At the PBEsol level, the (100) surface of CeIr2Sn2 [P4/nmm] (8.8 Å film) shows a density of electronic states g(E) within roughly 0.2 eV on either side of the Fermi level of 1.140 states/eV per atom and a highest spin magnetic moment among all atomic sites of 0.000 Bohr magnetons.
At the HSE06 level, a (10-10)-oriented surface of rhombohedral VMgN2 [R-3m] (6.7 Å thick film) shows an electron affinity χ of 3.89 eV.
According to r2SCAN, a (010)-oriented surface of monoclinic GaInBP3 [Cm] (5.5 Å thick film) has an ionization energy of 5.43 eV.
According to HSE06, a (10-10)-oriented surface of trigonal Co2Ru3 [P-3m1] (6.8 Å thick film) has a magnetic moment of 1.17 μ_B/atom.
According to PBEsol, a (110)-oriented surface of cubic BiAuCa2 [Fm-3m] (10.6 Å thick film) has an ionization energy of 3.39 eV.
According to r2SCAN, γ-MnP4 has a unit-cell parameter a of 5.096 angstrom, a unit-cell edge length b of 10.50 angstrom and a length of lattice vector c of 10.86 angstrom.
At the SevenNet-l3i5 (machine-learned potential) level, orthorhombic SnPtPd7 [Fmm2] shows a G_Hill of 43.99 GPa, a VRH Young's modulus of 121.2 GPa, a highest phonon frequency at q = 0 for the cell used in the calculation of 168.9 1/cm, an enthalpy of mixing ΔH_mix from the I4/mmm end members Pd8Sn and Pt8Sn of -9.082 meV atom⁻¹, a polycrystalline Poisson's ratio ν (Hill average) of 0.378 and a polycrystalline longitudinal elastic wave velocity vl of 4.286 km/s.
According to HSE06, trigonal V2Nb3C2N3 [P3m1] has a density of electronic states g(E) within roughly 0.4 eV on either side of the Fermi level of 0.393 states/eV per atom.
At the r²SCAN+SOC level, a neutral copper antisite on the gold site (site 1 of 7) in orthorhombic Cu3Au13 [Amm2] (32-atom cell, Au-rich growth conditions) (remark: doubtful: it includes the strain energy of another functional's geometry) shows a formation energy E_f of -0.05 eV.
At the r2SCAN level, manganese substituting for iron in skutterudite Fe4EuSb12 (1/8 substitution) (remark: not the ground state; doubtful: the cells may be in different spin or electronic states, so their differences needn't come from the stated change) shows a density of electronic states g(E) within roughly 0.4 eV on either side of the Fermi level of 0.523 states/eV per atom, a spin polarization around the Fermi energy of 50.14 % and a net magnetic moment of the simulation cell (spin only) of 15.01 Bohr magnetons.
According to HSE06, iodine substituting for sulfur (site 2 of 2) in monoclinic Y4CSeS2 [P2/m] (1/8 substitution) has a substitution energy E_sub of 2.17 eV.
According to r2SCAN, AuCu14Zn [Amm2] has a unit-cell parameter a of 8.394 angstrom, a unit-cell edge length b of 5.141 angstrom and a length of lattice vector c of 8.906 angstrom.
At the SG4 level, a (10-10)-oriented surface of hexagonal Co3IrNb2 [P6_3/mmc] (12.3 Å thick film) (remark: doubtful: it includes the strain energy of another functional's geometry) shows a surface energy σ of 2.87 J/m^2.
According to mBJ, a neutral P vacancy (site 3 of 5) in InAl5P5Sb [Cm] (36-atom cell) has a net magnetic moment of the simulation cell (spin only) of 1 Bohr magnetons and a highest spin magnetic moment among all atomic sites of 0.097 Bohr magnetons.
According to PBEsol, orthorhombic Cu2Co5 [Immm] has a density of electronic states g(E) within roughly 0.2 eV on either side of the Fermi level of 1.063 states/eV per atom, a spin polarization around the Fermi energy of -69.66 %, a G_Hill of 94.74 GPa, a VRH Young's modulus of 248.0 GPa, a highest spin magnetic moment among all atomic sites of 1.637 Bohr magnetons and a polycrystalline Poisson's ratio ν (Hill average) of 0.309.
According to HSE06, rhombohedral SnY8Sb3Te4 [R-3m] has a bulk modulus K of 62 GPa.
According to PBEsol, Cd substituting for Tl (next to 2 At and 4 Br) in Tl4Br3At [Cmmm] (1 in 16) has a substitution energy E_sub of 1.26 eV.
According to HSE12+SOC, the (100) surface of MgLaZn2In [I-4m2] (6.6 Å film) (remark: doubtful) has a density of electronic states g(E) within roughly 0.2 eV on either side of the Fermi level of 0.584 states/eV per atom.
According to PBEsol, Pd4AuCu3 [P4/mmm] has a unit-cell parameter a of 3.857 angstrom and a length of lattice vector c of 7.384 angstrom.
At the vdW-DF level, BaSr2Ag3O6 [C2/m] shows a density of electronic states g(E) within roughly 0.4 eV on either side of the Fermi level of 0.255 states/eV per atom and an enthalpy of mixing ΔH_mix from the P4/mmm end members SrAgO2 and BaAgO2 of 6.731 meV atom⁻¹.
According to r2SCAN, a (10-11)-oriented surface of rhombohedral Nb5Ta2 [R-3m] (7.9 Å thick film) has an electron work function of 3.79 eV.
According to PBEsol, a (100)-oriented surface of monoclinic Cu3LaP2 [C2/m] (19.8 Å thick film) has a density of electronic states g(E) within roughly 0.2 eV on either side of the Fermi level of 0.349 states/eV per atom.
According to HSE06, chromium substituting for zinc in orthorhombic ZnCu2SiS4 [Pmn2_1] (1/4 substitution) (remark: doubtful: it includes the strain energy of another functional's geometry) has a substitution energy E_sub of 0.40 eV.
According to r2SCAN, a (001)-oriented surface of orthorhombic Sn4Zn [Ccce] (9.8 Å thick film) (remark: doubtful) has a density of electronic states g(E) within roughly 0.2 eV on either side of the Fermi level of 0.362 states/eV per atom.